1. SnGeO4 (space group Cmmm): DFT-PBEsol lattice constant a 6.450 Å, lattice constant b 6.562 Å, lattice constant c 3.060 Å, density 6.547 g/cm³, mean distance to the nearest neighbour 1.929 Å, shortest distance between two atoms 1.883 Å